HSE06 predicts that ordered Mg$_{0.125}$Zn$_{0.875}$O (space group No. 156) has a volume of 11.9 Å³/atom.
HSE06+MBD (on r2SCAN+D4's structures) gives Te2SO7 (space group Pmn21) (scheme: MBD, parts: layers) an exfoliation energy in HSE06+MBD of 38.6 meV/Å².
r²SCAN gives BeGa$_2$O$_4$ (space group No. 82) a net magnetic moment of 0.00 μB/atom.
Eliashberg theory (on r2SCAN's linear response, with PBEsol's spin-orbit correction) predicts that T2 phase W$_5$SiB$_2$ (spin-orbit: if heavy) has a superconducting temperature by isotropic Eliashberg theory of 6.1 K, a superconducting temperature by anisotropic Eliashberg theory in r2SCAN, with any correction for spin-orbit coupling of 6.2 K, an electron-phonon coupling λ of 0.75, a logarithmic mean energy of the phonons that couple in r2SCAN, with any correction for spin-orbit coupling of 17.9 meV, a Sommerfeld coefficient γ in r2SCAN, with any correction for spin-orbit coupling of 15.07 mJ/(mol K²) and a London penetration depth without defects in r2SCAN, with any correction for spin-orbit coupling of 58 nm. Measurements on W5SiB2 (I4/mcm) find a superconducting temperature of 5.8 K (Mo5SiB2 type (T2), polycrystal, SQUID magnetic susceptibility).